Simulation summary

1. Ge3P4 (space group P-43m), Si substituting for Ge, 1 in 24: N12 (remark: doubtful: it includes the strain energy of another functional's geometry) substitution energy -0.3 eV
2. O3 Se1 Sr1 (space group Pnma), substitutional iron on the selenium site (Fe_Se), substitution level 1/8: HSE06 substitution energy 0.6 eV